We ran r2SCAN+rVV10 on Sn11Mg4Te16(001) (P4/mmm, no. 123) and found that its surface energy γ is 0.35 J/m².
When Pt3B(10-10) (P6322, no. 182) is calculated with RPBE, the WF is 5.20 eV.
When Bi3Ba3K2 (P63/mcm, no. 193) is calculated with r2SCAN+rVV10, the atomic volume is 43.5 Å³ per atom.
When Ta2W3Zn (P4/nmm) is calculated with DFT (r2SCAN), the atomic volume is 16.4 Å³ per atom.
We ran DFT (r2SCAN) on KB4P5 (P2221) and found that its atomic volume is 14.2 Å³ per atom.
When a neutral Te vacancy in InRh3Te2S3 (P212121) (Te-rich) is calculated with r2SCAN+rVV10, the E_form is 3.03 eV.
When ordered BeGe0.5Si0.5P2 (I-42m, no. 121) is calculated with HSE06 with spin-orbit coupling, the calculated electronic band gap is 1.23 eV.
We ran hybrid DFT (HSE06) on Ga2SiTe (P-4m2, no. 115) and found that its calculated smallest direct gap is 1.74 eV.
When NASICON-type NaTi2As3O12 is calculated with DD-r2SCANH with spin-orbit coupling, the E_g^dir − E_g (DD-r2SCANH) is 0.00 eV.
We ran r2SCAN+rVV10 on interstitial Ag in Mg6TiSe8 (Fm-3m) and found that its volume change on inserting one Ag atom is 6.6 Å³ and its net spin moment change of the simulation cell after inserting one silver atom is 1 μ_B.
When AlSc2SiSe4 (P-3m1, no. 164) is calculated with hybrid DFT (HSE06), the formation energy is -1.40 eV/atom.
We ran hybrid DFT (HSE06) on CdGeTeO6 (P312, no. 149) and found that its calculated electronic band gap is 3.77 eV.